First-principles data

- Pb1 Se2 Sn2 Te1 in Pnma, No. 62, temperature: 600, bands: hse06, carriers: electrons, doping: 19: AMSET without the carriers' screening of phonons (r²SCAN's bands fitted to HSE06's, with spin-orbit coupling) intrinsic electron–polar-phonon scattering rate at 600 K 119.6 per ps, n-type Seebeck coefficient S (10¹⁹ cm⁻³, 600 K, AMSET) -391 μV K⁻¹
- ordered Cd0.5Zn0.5Sb2 in P41, No. 76, temperature: 600, bands: hse06, carriers: electrons, doping: 19: AMSET without the carriers' screening of phonons (r²SCAN's bands fitted to HSE06's, with spin-orbit coupling) intrinsic electron–polar-phonon scattering rate at 600 K 13.2 per ps, n-type Seebeck coefficient S (10¹⁹ cm⁻³, 600 K, AMSET) -379 μV K⁻¹
- ordered Sn0.5Ge0.5Te in R3m, No. 160, temperature: 600, bands: hse06, carriers: electrons, doping: 19: AMSET without the carriers' screening of phonons (r²SCAN's bands fitted to HSE06's, with spin-orbit coupling) intrinsic electron–polar-phonon scattering rate at 600 K 30.8 per ps, n-type Seebeck coefficient S (10¹⁹ cm⁻³, 600 K, AMSET) -307 μV K⁻¹
- As1 Cu1 Te1 in C2/c, No. 15, temperature: 600, bands: hse06, carriers: electrons, doping: 19: AMSET without the carriers' screening of phonons (r²SCAN's bands fitted to HSE06's, with spin-orbit coupling) intrinsic electron–polar-phonon scattering rate at 600 K 10.5 per ps, n-type Seebeck coefficient S (10¹⁹ cm⁻³, 600 K, AMSET) -271 μV K⁻¹